{"compound": "beta-Ga₂O₃", "system": "H-C pair (Hᵢ–C(O)), q = +3, 3-fold coordinated O site, host O–Ga bond lengths 1.84–1.94 Å", "method": "DFT-r2SCAN", "remark": "such values missed their lab check, which had only other elements", "initial-state Ga 2p binding-energy shift from the perfect crystal (one atom 2.1 Å from the defect's centre) [eV]": 0.92, "initial-state Ga 2p binding-energy shift from the perfect crystal (mean over 2 atoms 2.6 Å from the defect's centre) [eV]": 1.50, "initial-state Ga 2p binding-energy shift from the perfect crystal (mean over 2 atoms 2.8 Å from the defect's centre) [eV]": 1.26, "initial-state Ga 2p binding-energy shift from the perfect crystal (one atom 3.3 Å from the defect's centre) [eV]": 1.54}